Calculated properties

| crystal | case | method | Zr–N(leaving group) Wiberg bond index | IAO partial charge of the central Zr [e] | net atomic charge of the leaving N from IAO population analysis [e] | Wiberg bond index of the newly formed Zr–O bond |
|---|---|---|---|---|---|---|
| intermediate in the aqueous cleavage of the Zr-N bond of ZrF3-NH2 (a cluster model of the oxidised surface of a nitride of Zr) by F⁻ | 3 further explicit waters, etchant at 1 mol/L, a path on which the metal first binds the new group; at this point: with the bond whole and a new group other than water on the metal | ωB97M-V/SMD//B3LYP-D4 | 0.30 | 1.79 | -0.81 | 0.94 |